compound	symmetry	system	functional	remark	result
α-bismuth selenide	-	Pd incorporated on the Bi sublattice	r2SCAN+rVV10	the spin is unsure	number of unpaired electrons (q = +1) 0.0; number of unpaired electrons (q = 0) 1; Pd local moment for q = 0 (PAW sphere) 0.37 μB
rhombohedral barium titanate	#160	Mg incorporated on the Ti sublattice	DFT (r2SCAN)	-	number of unpaired electrons (q = 0) 0.0; number of unpaired electrons (q = -1) 1; number of unpaired electrons (q = -2) 0.0
YAl3N4	#8	Bi incorporated on the Y sublattice, ordered phase of the alloy	DFT (r2SCAN)	-	number of unpaired electrons (q = +2) 0.0; number of unpaired electrons (q = +1) 1; number of unpaired electrons (q = 0) 0.0; number of unpaired electrons (q = -1) 1; Bi local moment for q = +1 (PAW sphere) 0.05 μB; Bi local moment for q = -1 (PAW sphere) 0.25 μB
boron carbide	#8	Au interstitial	DFT (r2SCAN)	the spin is unsure; a lower state may be missing	number of unpaired electrons (q = +2) 1; number of unpaired electrons (q = +1) 0.0; number of unpaired electrons (q = -1) 0.0; number of unpaired electrons (q = -2) 1; number of unpaired electrons (q = -3) 0.0
zinc-blende cadmium telluride	-	Ir incorporated on the Cd sublattice	r2SCAN+rVV10	the spin is unsure	number of unpaired electrons (q = +2) 1; number of unpaired electrons (q = 0) 3; number of unpaired electrons (q = -1) 2; Ir local moment for q = +2 (PAW sphere) 0.47 μB; Ir local moment for q = 0 (PAW sphere) 1.58 μB; Ir local moment for q = -1 (PAW sphere) 1.15 μB
Al8SbAs7	#216	Ru incorporated on the Al sublattice, ordered alloy, 16e Wyckoff site, mixed As3Sb1 coordination shell, average bond length 2.49 Å	DFT (r2SCAN)	the spin is unsure	number of unpaired electrons (q = +1) 0.0; number of unpaired electrons (q = 0) 1; Ru local moment for q = 0 (PAW sphere) 0.59 μB
Al7BN8	#8	Ce incorporated on the Al sublattice, ordered alloy, Wyckoff position 4b, coordinated by 4 N at an average distance of 1.90 Å	DFT (r2SCAN)	the spin is unsure	number of unpaired electrons (q = +2) 1; number of unpaired electrons (q = +1) 0.0; number of unpaired electrons (q = 0) 1; number of unpaired electrons (q = -1) 2; number of unpaired electrons (q = -2) 1; Ce local moment for q = +2 (PAW sphere) 0.14 μB
Ga7AlAs8	F-43m	Mo on Ga's site, an ordered alloy, on the 4a site with 4 As neighbours at a mean 2.46 Å	DFT (r2SCAN)	the spin is unsure	number of unpaired electrons (q = +1) 2; number of unpaired electrons (q = -1) 0.0; Mo local moment for q = +1 (PAW sphere) 1.69 μB